Os1 Ru3 Si4 (R-3m, rhombohedral), (01-18) surface plane by DFT-r2SCAN -> work function 5.0 eV
Ba1 Pt5 (P6/mmm, hexagonal), (20-21) surface plane by DFT-r2SCAN -> work function 4.0 eV
Mg2AlB4O (P-3m1), (01-18) surface by DFT-r2SCAN -> work function 3.3 eV
ScV2MoC3H (C2/m), (010) surface by DFT-r2SCAN -> work function 3.7 eV
Hf2Mo2C3 (C2/m), (201) surface by DFT-r2SCAN -> work function 3.9 eV
Au4 Ca1 Zn2 (I4/mmm, tetragonal), (2 1 1) surface plane by DFT-r2SCAN -> work function 4.0 eV
LiMn3Ge2Te6 (R-3m), (0001) surface by DFT-r2SCAN -> work function 3.5 eV
Au2 Ca1 (Imma, orthorhombic), (1 1 2) surface plane by DFT-PBEsol -> work function 3.9 eV
Sc5GaS4 (I4/m), (310) surface by DFT-r2SCAN -> work function 3.3 eV
Ga1 Li1 Pd2 (P4/mmm, tetragonal), (1 1 2) surface plane by DFT-r2SCAN -> work function 4.0 eV
B5 Nb1 Sc2 (Cmcm, orthorhombic), (1 0 1) surface plane by DFT-r2SCAN -> work function 3.8 eV
Al3 Co2 Pt1 (P-3m1, trigonal), (0001) surface plane by DFT-r2SCAN -> work function 4.8 eV
B2 Ta2 W1 (P4/mbm, tetragonal), (2 0 1) surface plane by DFT-r2SCAN -> work function 4.6 eV
Hf1 Ni3 (Pm-3m, cubic), (1 1 0) surface plane, no spin by DFT-r2SCAN -> work function 4.3 eV
Ba1 Ru2 Si2 (Fddd, orthorhombic), (1 0 1) surface plane by DFT-r2SCAN -> work function 3.6 eV
Pd5GaAs (P4/mmm), (113) surface by DFT-r2SCAN -> work function 4.8 eV
TaO (Pm-3m), (111) surface by DFT-r2SCAN -> work function 4.5 eV
Cu2 Ga8 La1 (I4/mmm, tetragonal), (1 0 1) surface plane by DFT-r2SCAN -> work function 3.8 eV
W2C (Pbcn), (102) surface by DFT-r2SCAN -> work function 4.8 eV; vs observed: W2C (phase not stated): work function = 4.58 eV (thermionic emission)
Bi1 Rh6 Sn5 (P21/m, monoclinic), (0 1 1) surface plane by DFT-r2SCAN -> work function 4.4 eV
Ru3 Sc1 Ti2 (P-3m1, trigonal), (11-22) surface plane by DFT-r2SCAN -> work function 3.7 eV
Ir1 Rh1 Sc2 (P4/mmm, tetragonal), (1 1 1) surface plane by DFT-PBEsol -> work function 4.1 eV
Cu1 Si1 Ta1 (I4/mmm, tetragonal), (1 1 4) surface plane by DFT-r2SCAN -> work function 4.8 eV
Al3 C1 Zr5 (P63/mcm, hexagonal), (21-30) surface plane by DFT-r2SCAN -> work function 4.4 eV
Ca1 Ir1 Rh1 (Cmcm, orthorhombic), (0 0 1) surface plane by DFT-r2SCAN -> work function 2.5 eV
Ge8 Sr1 (P-3m1, trigonal), (01-13) surface plane by DFT-r2SCAN -> work function 4.5 eV
Al1 Ru2 Sc4 Zn1 (P4/mmm, tetragonal), (1 1 2) surface plane by DFT-r2SCAN -> work function 3.8 eV
Au1 Co3 Fe8 (P4/mmm, tetragonal), (0 0 1) surface plane by DFT-r2SCAN -> work function 4.6 eV
B2 RhAl (Pm-3m), (221) surface by DFT-PBEsol -> work function 4.7 eV
Ag1 Al4 Ge2 Na2 (I4/mmm, tetragonal), (0 0 1) surface plane by DFT-r2SCAN -> work function 2.3 eV
Ga1 Hf2 Sb1 (P21, monoclinic), (1 0 0) surface plane by r2SCAN+rVV10 -> work function 4.5 eV
Co1 W1 Zr1 (Imma, orthorhombic), (1 1 0) surface plane by DFT-r2SCAN -> work function 3.9 eV